Simulation summary

| Formula | Space group | Case | Theory | Remark | Result |
|---|---|---|---|---|---|
| hexagonal Laves phase CaMg<sub>2</sub> | - | - | r2SCAN | doubtful | density of states within about 0.4 eV of the Fermi level 0.655 states/eV per atom |
| C15 ZrV2 | Fd-3m | neutral V-on-Zr antisite, 24-atom cell | PBEsol | doubtful | density of states within about 0.4 eV of the Fermi level 1.647 states/eV per atom |
| Sc2PCl3 | P4/mmm | S substituting for Cl (4-fold site), 16.7% S | PW91 | doubtful | density of states within about 0.4 eV of the Fermi level 0.321 states/eV per atom |
| trigonal Ba<sub>3</sub>CaO<sub>9</sub>Ru<sub>2</sub> | #164 | neutral missing Ba atom (site 2 of 2), 30-atom simulation cell | r2SCAN | doubtful | density of states within about 0.4 eV of the Fermi level 0.520 states/eV per atom |
| tetragonal Al<sub>5</sub>Mg<sub>2</sub> | #139 | Ag on the Mg site, substituted fraction x = 1/10 | PBE | - | density of states within about 0.4 eV of the Fermi level 0.356 states/eV per atom |
| orthorhombic MoNb<sub>2</sub>Si<sub>8</sub>Ti | #21 | Bi on the Si site (next to 1 Mo, 2 Nb, 9 Si and 2 Ti), 12.5% Bi doping | SCAN | - | density of states within about 0.4 eV of the Fermi level 0.350 states/eV per atom |
| ruthenium metal (Ru) | - | - | PBE | - | density of states within about 0.4 eV of the Fermi level 0.820 states/eV per atom |
| trigonal HfSeTe | #156 | Bi on the Se site, substituted fraction x = 1/9 | vdW-DF | - | density of states within about 0.4 eV of the Fermi level 0.269 states/eV per atom |
| tetragonal Co<sub>3</sub>Ni<sub>3</sub>Pt<sub>2</sub> | #99 | Zn on the Co site (next to 4 Co, 4 Ni and 4 Pt), 8.33% Zn doping | PBEsol | - | density of states within about 0.4 eV of the Fermi level 1.214 states/eV per atom; spin polarisation near the Fermi level -49.46 %; net spin moment of the cell 29.17 μB; largest spin moment on one atom 1.791 μB |
| trigonal MoS<sub>2</sub>Te<sub>2</sub>V | #156 | neutral antisite vanadium on the Mo sublattice, 24-atom simulation cell | LDA | - | density of states within about 0.4 eV of the Fermi level 0.556 states/eV per atom; spin polarisation near the Fermi level -13.65 %; net spin moment of the cell 2.957 μB; largest spin moment on one atom 0.595 μB |
| C49 hafnium disilicide | #63 | neutral antisite Hf on the Si sublattice (next to 6 Hf and 2 Si), 30-atom simulation cell | r2SCAN | - | density of states within about 0.4 eV of the Fermi level 0.245 states/eV per atom |
| rhombohedral Pd<sub>4</sub>Y<sub>3</sub> | #148 | - | AM05 | - | density of states within about 0.4 eV of the Fermi level 0.526 states/eV per atom |